Computed values

Co2ZrSi2 (I4/mmm) by PBEsol+DMFT => largest long-lived d-shell local moment in the paramagnetic state 0.120 Bohr magnetons, max. instantaneous d moment 1.354 Bohr magnetons, ratio of the quasiparticle effective mass to the band mass 1.229
Al3CuTi2W10 (#42) by PBEsol+DMFT => largest long-lived d-shell local moment in the paramagnetic state 0.125 Bohr magnetons, max. instantaneous d moment 1.597 Bohr magnetons, ratio of the quasiparticle effective mass to the band mass 1.030
As2BaMn (#139), at a pressure of 1.5 GPa by PBEsol+DMFT => largest long-lived d-shell local moment in the paramagnetic state 4.282 Bohr magnetons, max. instantaneous d moment 4.369 Bohr magnetons
BaNiP4Pd (#119) by PBEsol+DMFT => largest long-lived d-shell local moment in the paramagnetic state 0.066 Bohr magnetons, max. instantaneous d moment 0.979 Bohr magnetons, ratio of the quasiparticle effective mass to the band mass 1.115